| Formula | System | Method | Remark | μ_Ti (Hirshfeld) [μ_B] | Total magnetic moment [μ_B] |
|---|---|---|---|---|---|
| one Ti atom on free-standing monolayer 1T-HfS2 with two S vacancies, one in each face and as close as they can be | at the transition state for passing through | r2SCAN+rVV10 | the spin state depends on the k-mesh; the highest hop lies on one face, not in the crossing | 1.59 | 0 |